With ωB97M-V//ωB97X-D3(BJ), we obtain for F⁺ fragment ion production via e⁻ + ScF₂ → ScF + F⁺ + 2e⁻ in the gas phase (remark: not checked against measurements; spin-contaminated) a thermodynamic threshold (T = 0 K) of 23.80 eV. Calculations on the gas-phase ion-pair formation e⁻ + Mo(NtBu)(NMe2) → Mo(NMe2)⁻ + NtBu⁺ (rearranged) + e⁻ with PBE0-D3(BJ)//ωB97X-D3(BJ) (remark: not checked against measurements) yield a thermodynamic threshold (T = 0 K) of 10.07 eV. With CCSD(T)//ωB97X-D3(BJ), we obtain for the gas-phase dissociative electron attachment e⁻ + MoO2Cl(OMe) → MoO2(OMe)⁻ + Cl (remark: not checked against measurements; some of this molecule's thresholds have a large triples correction) a thermodynamic threshold (T = 0 K) of 2.42 eV. Calculations on electron ionization of gaseous BCl₂(AsH₃) with neutral loss of BCl₂ to leave AsH₃⁺ and 2 free electrons with PBE0-D3(BJ)//ωB97X-D3(BJ) (remark: not checked against measurements) yield a thermodynamic threshold (T = 0 K) of 10.26 eV. Calculations on the gas-phase dissociative ionization e⁻ + GeEt → Ge + C2H5⁺ + 2 e⁻ with r²SCAN-D4//ωB97X-D3(BJ) (remark: not checked against measurements; an atom's spin-orbit lowering may be too small) yield a thermodynamic threshold (T = 0 K) of 10.59 eV. Calculations on the gas-phase dissociative electron attachment e⁻ + n-C6H14 → CH3CH2CH2CH2CH2⁻ + CH3 (parent molecule: hexane) with B2GP-PLYP-D3(BJ)//ωB97X-D3(BJ) (remark: not checked against measurements) yield a thermodynamic threshold (T = 0 K) of 3.80 eV. Calculations on the gas-phase ion-pair formation e⁻ + RhCp(CO)(CNMe) → RhCp(CO)⁺ + CNMe⁻ (as loosely held pieces) + e⁻ (CNMe: methyl isocyanide) with PBE0-D3(BJ)//ωB97X-D3(BJ) (remark: not checked against measurements) yield a thermodynamic threshold (T = 0 K) of 9.55 eV. Calculations on gas-phase negative ion formation via e⁻ + SiHBr₂I → SiBr₂I + H⁻ with PBE0-D3(BJ)//ωB97X-D3(BJ) (remark: not checked against measurements) yield a thermodynamic threshold (T = 0 K) of 2.86 eV. Calculations on the gas-phase dipolar dissociation e⁻ + MnI(CO)₂ → MnI(CO)⁻ + CO⁺ + e⁻ with ωB97M-V//ωB97X-D3(BJ) (remark: not checked against measurements; spin-contaminated) yield a thermodynamic threshold (T = 0 K) of 13.62 eV. With ωB97M-V//ωB97X-D3(BJ), we obtain for O⁺ fragment ion production via e⁻ + ZrOCl₂ → ZrCl₂ + O⁺ + 2e⁻ in the gas phase (remark: not checked against measurements) a thermodynamic threshold (T = 0 K) of 21.33 eV. Calculations on the gas-phase ion-pair dissociation e⁻ + AlCl(OH) → Al(OH)⁺ + Cl⁻ + e⁻ with CCSD(T)//ωB97X-D3(BJ) (remark: not checked against measurements) yield a thermodynamic threshold (T = 0 K) of 8.39 eV. Calculations on the SnF₄⁻ + CO channel of dissociative attachment to SnF₄(CO) in the gas phase with B2GP-PLYP-D3(BJ)//ωB97X-D3(BJ) (remark: not checked against measurements) yield a thermodynamic threshold (T = 0 K) of -2.20 eV. Calculations on the gas-phase dissociative electron attachment e⁻ + AlH2(OEt) → AlH(OEt)⁻ + H with B2GP-PLYP-D3(BJ)//ωB97X-D3(BJ) (remark: not checked against measurements) yield a thermodynamic threshold (T = 0 K) of 2.47 eV. With PBE0-D3(BJ)//ωB97X-D3(BJ), we obtain for the gas-phase dissociative ionization e⁻ + Ru(cod)(CO)2 → Ru(CO)2 + cod⁺ + 2 e⁻ (cod: 1,5-cyclooctadiene) (remark: not checked against measurements) a thermodynamic threshold (T = 0 K) of 11.08 eV. Calculations on the gas-phase dissociative ionization e⁻ + NbO → Nb + O⁺ + 2 e⁻ with ωB97M-V//ωB97X-D3(BJ) (remark: not checked against measurements) yield a thermodynamic threshold (T = 0 K) of 21.16 eV. Calculations on the gas-phase dissociative ionization e⁻ + PH(OH) → P(OH)⁺ + H + 2 e⁻ with ωB97M-V//ωB97X-D3(BJ) (remark: not checked against measurements) yield a thermodynamic threshold (T = 0 K) of 11.43 eV.